Q: What does PBEsol give for Pb2Ge2STe3 (No. 160) (+3.6% (0001) biaxial strain)?
A: The lowest q = 0 optical phonon frequency ν_opt (minus sign if imaginary) is -61.85 1/cm.

Task: estimate the LDA result for SnGePb (No. 156).
Answer: lowest q = 0 optical phonon frequency ν_opt (minus sign if imaginary) 17.29 1/cm

Q: What does PET-MAD-S 1.6 (machine-learned potential) give for Cd7HgSe8 (P3m1)?
A: The lowest q = 0 optical phonon frequency ν_opt (minus sign if imaginary) is 16.35 1/cm, the lattice thermal conductivity at room temperature, averaged over x, y and z is 2.204 W m-1 K-1, the basal-plane (⊥ c) lattice thermal conductivity at room temperature is 2.412 W m-1 K-1, the κL along the c axis at room temperature is 1.787 W m-1 K-1 and the lattice thermal conductivity (κxx + κyy + κzz)/3 at room temperature with one isotope per element is 2.229 W m-1 K-1.

Task: estimate the r2SCAN result for tin(IV) sulfide (SnS2) (No. 227) (-2.4% axial strain in the [001] direction).
Answer: lowest q = 0 optical phonon frequency ν_opt (minus sign if imaginary) 61.76 1/cm

Q: What does HSE06 give for SrLaAu2P2 (No. 164) (-3.6% axial strain along [11-20] at fixed cross-section)?
A: The lowest q = 0 optical phonon frequency ν_opt (minus sign if imaginary) is 65.63 1/cm.

Q: What does rev-vdW-DF2 give for Hf2Mo3Pt (No. 166)?
A: The lowest q = 0 optical phonon frequency ν_opt (minus sign if imaginary) is 75.52 1/cm.

Q: What does PBEsol give for AgPS (No. 62) (external pressure of 4.5 GPa)?
A: The lowest q = 0 optical phonon frequency ν_opt (minus sign if imaginary) is -52.22 1/cm.

Task: estimate the PBEsol result for ferruccite (sodium fluoborate) (No. 63) (external pressure of 4.5 GPa).
Answer: lowest q = 0 optical phonon frequency ν_opt (minus sign if imaginary) 30.05 1/cm